Calculated properties

When WTaSi2C4 (space group P3m1) is calculated with r²SCAN, the density of states within about 0.2 eV of the Fermi energy is 0.327 states/eV per atom. We ran HSE06 on BiSb (space group R3m) and found that its formation energy is -0.01 eV/atom. We ran HSE06 on NaLiZrSe3 (space group C2/m) (-0.8% (001) biaxial strain) and found that its calculated lowest direct band-gap energy E_dir is 2.088 eV, its E_strain is 0.861 meV/atom and its average in-plane stress (σ_xx + σ_yy)/2 (tensile > 0) is -0.779 GPa. We ran r²SCAN on chalcopyrite CdGeP2 (under biaxial strain of -3% in the (110) plane, other dimensions fixed) (remark: without LO-TO splitting) and found that its top zone-centre optical mode is 417 1/cm. We ran r2SCAN+D3(BJ) on AuPt2Zn (space group I-4m2) (-2% (001) biaxial strain) and found that its volume is 15.0 Å³/atom. When Ir3Zn (space group I4/mmm) is calculated with PET-OMat-S (machine-learned potential), the formation energy is -0.05 eV/atom. When Ag3CuCl4 (space group I-42m) (+2.4% (100) biaxial strain) is calculated with MACE-MPA-0 (machine-learned potential), the lowest zone-centre optic mode frequency (negative when imaginary) is 30.39 1/cm. We ran r²SCAN on chalcopyrite CdSnAs2 (space group I-42d) (-1.5% biaxial strain in the (100) plane) and found that its E_strain is 2.926 meV/atom and its average in-plane stress (σ_xx + σ_yy)/2 (tensile > 0) is -1.116 GPa. When VNb2 (space group I4/mmm) is calculated with r²SCAN, the density ρ is 7.960 g cm⁻³, the mean distance to the closest neighbouring atom is 2.739 Å, the cell parameter a is 3.191 Å, the c-axis lattice parameter is 9.701 Å and the mean distance d_avg of the 8 nearest atoms from the Nb site is 2.796 Å. When Na2HfBrI5 (space group I4mm) is calculated with r²SCAN, the density ρ is 3.793 g cm⁻³, the mean distance to the closest neighbouring atom is 2.874 Å, the cell parameter a is 8.299 Å, the c-axis lattice parameter is 11.94 Å and the mean distance d_avg of the 12 nearest atoms from the Na site is 4.196 Å. We ran r2SCAN+SOC on Mg3RhGa2 (space group Immm) and found that its density of states within about 0.2 eV of the Fermi energy is 0.432 states/eV per atom. We ran r2SCAN+D3(BJ) on Hf2ZrSiO8 (space group I-4) and found that its direction-averaged optical dielectric constant is 4.439, its orientationally averaged refractive index in the long-wavelength limit is 2.107 and its double refraction (n_e − n_o) is -0.068.